DFT results

formula	space group	system	theory	remark	result
Cd3S2Te	Cc, #9	-	MACE-MPA-0+D3(BJ) (machine-learned potential)	-	formation energy per atom -0.55 eV/atom
CuGaSiSe4	Aem2	-	r2SCAN	-	formation energy per atom -0.50 eV/atom
2H-gallium antimonide	-	-	PBEsol	-	volume per atom 28.5 Å³/atom
MgV2O5	Cmcm, #63	uniaxial [001] strain of +2.4%	HSE06	-	magnetic moment per atom 0.25 μB per atom
Ti2Au4Cd3	P-3m1, #164	-	PBEsol	-	volume per atom 17.6 Å³/atom
Cs2NbCl4I2	I4/mmm, #139	-	OFR2	doubtful: it includes the strain energy of another functional's geometry	formation energy per atom -1.62 eV/atom
Nb2SiC	P63/mmc, #194	fixed Nb2AlC cell	optB86b-vdW	-	computed band gap 0.00 eV
RuIr4Ni5	P3m1, #156	-	HSE06	-	computed band gap 0.00 eV
Sc2AsSb	R-3m	-	r2SCAN	-	volume per atom 22.9 Å³/atom
ordered Ga0.625Al0.375Bi	Amm2, #38	-	r2SCAN	-	density 6.792 g/cm³; mean nearest-neighbor separation 2.751 Å; cell parameter a 4.500 Å; b-axis lattice constant 17.98 Å; c-axis length 12.70 Å; average distance from the Bi site to its 4 nearest neighbors 2.753 Å
V5Ga4	I4/mmm, #139	(001) biaxial strain, ε = +0.75%	r2SCAN	-	cell parameter a 8.651 Å; c-axis length 3.383 Å; density 6.999 g/cm³; mean nearest-neighbor separation 2.581 Å; min. V–1NN distance 2.553 Å; longest V bond length in the first coordination shell 2.973 Å
ordered Hf0.75Ti0.25O2	R-3m, #166	at p = 15 GPa	WC	-	effective mass of electrons 2.03 m_e